At the r²SCAN level, Ag2Ca3Ga (P4/mmm) shows a lattice constant a of 3.616 Å and a lattice constant c of 11.36 Å.

According to LDA, the (001) surface of MgB4 (Pnma) (7.4 Å film) (remark: doubtful: it includes the strain energy of another functional's geometry) has a surface energy of 2.45 J/m2.

At the HSE06 level, Rh (Fm-3m) shows a density of states within about 0.4 eV of the Fermi level of 0.955 states/eV per atom.

At the r²SCAN level, Se substituting for C in Nb2GaC MAX phase (P63/mmc) (1 in 8) shows a density of states within about 0.4 eV of the Fermi level of 0.460 states/eV per atom.

At the HSE06 level, Lu substituting for Sc in ScAlO3 perovskite (Pnma) (12.5% Lu) shows a lattice constant a of 5.230 Å, a lattice constant b of 7.220 Å, a lattice constant c of 4.947 Å, a mean distance from the doped site to its 8 nearest neighbours of 2.322 Å and a change in volume per atom of 0.993 %.

According to HSE06, Ni5Ge3 (P63/mcm) has a density of states within about 0.4 eV of the Fermi level of 0.257 states/eV per atom.

At the r²SCAN level, Na on the Sr site in Rh3SnSr2 (R-3m) (site fraction 1/8) shows a lattice constant a of 5.755 Å, a lattice constant c of 12.73 Å, a mean distance from the doped site to its 16 nearest neighbours of 3.275 Å and a change in volume per atom of -1.388 %.

At the PBEsol level, Cu3Au-type Ni3Pt shows a volume of 11.7 Å³/atom.

At the HSE06 level, the (010) surface of Ge9C (Cm) (3.9 Å film) (remark: doubtful) shows a theoretical smallest direct gap of 0.448 eV.

According to rMS-RPBEl, a neutral Ge-site vacancy in Fe2GeHf (Fm-3m) (32-atom supercell) (remark: doubtful: the moment doesn't fit the electron count, so bands are partly filled on this k-mesh) has a net spin moment of the cell of 25.79 μB and a largest spin moment on one atom of 2.396 μB.

At the r²SCAN level, a neutral Pd-on-Ag antisite (site 1 of 2) in Pd12Ag3Cu (P4/mmm) (32-atom cell) shows a density of states within about 0.4 eV of the Fermi level of 1.071 states/eV per atom.

At the vdW-DF3-opt2 level, ordered Hf0.5Zr0.5Cu3(11-20) (R-3) (11.1-Å-thick slab) shows a density of states within about 0.2 eV of the Fermi level of 0.492 states/eV per atom.